Simulation summary

- B₂O₆SnZn (R3̄): r²SCAN net spin moment 0.00 Bohr magnetons per atom
- Tb-Ni-Cd compound Tb₃Ni₄Cd₂ (Amm2): r²SCAN (remark: 4f moments left out) net spin moment 0.00 Bohr magnetons per atom